First-principles data

Within rev-vdW-DF2, the elementary step CH$_{3}$CH(CH$_{3}$)NCH* → CH$_{3}$CH(CH$_{2}$)NCH* + H* at the Al/Co-terminated (110) surface of CoAl (remark: not checked against measurements) is found to have a reaction energy at infinite separation of the adsorbed species of -0.13 eV.
Within ωB97M(2)//PBE0-D3(BJ), the gas-phase reaction BH2Br → BH + HBr (remark: not checked against measurements) is found to have an enthalpy of reaction at 298 K of 435.3 kJ/mol.
Within DFT-r2SCAN, an O atom (bonded to 2 In and 1 Ga; to 2 In, 1 Ga and 1 Zn without the defect; 2.31 Å from the defect) at an O vacancy (charge +2; the missing O was bonded to 2 In and 1 Ga; nearest metals In at 2.1 Å, In at 2.3 Å, Ga at 2.7 Å, Ga at 3.3 Å and Ga at 3.9 Å) in low-density amorphous InGaZnO$_{4}$ (4.75 g/cm³) (remark: such values missed their lab check; a learned potential made the glass) is found to have a nuclear quadrupole coupling constant C_Q of ¹⁷O of 4.12 MHz and an asymmetry η$_{Q}$ of the quadrupole coupling tensor of 0.69.
gaseous IrMeCl⁺ (cation of: chloro(methyl)iridium) was studied in ωB97M-V//ωB97X-D3(BJ), where its 2S+1 (ground state) equals 3.
the gas-phase dissociative ionization e⁻ + WF3(OH) → WF3⁺ + OH + 2 e⁻ was studied in PBE0-D3(BJ)//ωB97X-D3(BJ) (remark: not checked against measurements; a ground state's spin is unsure), where its minimum energy thermochemically required for the reaction at 0 K equals 12.88 eV.
Within rev-vdW-DF2//r²SCAN+rVV10, Si(100)-(2×1) with one NH$_{2}$ and one H on each dimer (NH$_{2}$ all on the same side of the row) and adsorbed N$_{2}$ (0.85 intact molecules per nm²) (remark: not checked against measurements) is found to have an electronic adsorption energy ΔE$_{ads}$, exothermic negative of -0.10 eV.
Within r²SCAN+rVV10, a shorted thin-film capacitor of wurtzite-structured Al$_{0.67}$Sc$_{0.33}$N(0001) with Si-terminated NiSi$_{2}$(111) as top and bottom electrodes (8 cation planes thick, ordered alloy with zigzag chains of the rarer cation, fluorite-type NiSi2 strained to fit the film, abrupt single-domain model, polarized from bottom to top, with one N vacancy in the outermost layer at the bottom interface, one per 83 Å², neutral cell, planes counted from the interface that the polarization points away from) (remark: not checked against measurements) is found to have a mean net Bader charge on the cations of cation layer 7 of 2.23 e and a mean net Bader charge on the cations of cation layer 8 of 2.16 e.
A surface Ru atom (bonded to 6 Al and 4 Ru, and to N of the adsorbate; 0.2 Å above the adsorbate-free surface's top heavy atom; one of 2 alike) beside intact adsorbed NH2 on pristine RuAl(110) (θ = 1.00 nm⁻²) was studied in RPBE ΔSCF on r²SCAN+rVV10 geometries (remark: its lab check passed, but had no case like this; its calibration, in a metal, may not carry over), where its Fermi-referenced Ru 3d5/2 XPS binding energy calibrated to a single measured peak equals 279.05 eV.
gaseous CoH2 (name: cobalt dihydride) was studied in ωB97M-V//ωB97X-D3(BJ) (remark: lacks the spin-orbit correction), where its E(cation, rearranged minimum) − E(cation, neutral geometry) equals -2.93 eV.
Si–F bond cleavage in SiH$_{3}$-F via acid hydrolysis with H$_{3}$O⁺ in water (microsolvated by 3 extra waters, 1 mol/L etchant, associative route) was studied in ωB97M-V/SMD//B3LYP-D4 (remark: this method missed its lab check; probably too high, as the hydronium must stay beside the bond), where its largest free energy barrier at 25 °C measured from the reactants or any preceding minimum equals 72.1 kJ/mol, its log10 k (Eyring, per bond, k in s⁻¹, 25 °C, 1 M etchant) equals 0.2 and its base-10 logarithm of the second-order rate constant per bond in L/(mol·s) from the Eyring equation at 25 °C and infinite dilution equals 0.2.
A complex of carbon replacing oxygen and nitrogen replacing oxygen (C$_{O}$–N$_{O}$) in cubic In$_{2}$O$_{3}$ (charge +3, C1 symmetry, local vibrational mode: the 5th highest of 7) was studied in DFT-r2SCAN (remark: its lab check passed, but had no case like this), where its mode frequency (harmonic) equals 765 cm-1, its harmonic wavenumber after ¹⁴N → ¹⁵N isotopic substitution at the defect N atom equals 751 cm-1 and its vibrational frequency in the harmonic approximation with the defect's C labelled as ¹³C rather than ¹²C equals 764 cm-1.
Within r²SCAN+rVV10, the reaction HCl(g) → HCl(surface, split or whole) on otherwise clean (10-10) surface of β-Si$_{3}$N$_{4}$ at an adsorbed HCl coverage of 2.3 nm⁻² (1.32 nm^2 surface supercell) (remark: not checked against measurements; a rebuilt layer, which a real surface needn't reach) is found to have a coverage-averaged reaction energy, 0 → this coverage of -4.41 eV and an incremental reaction energy, averaged from 1.5 per nm² up to this coverage of -4.48 eV.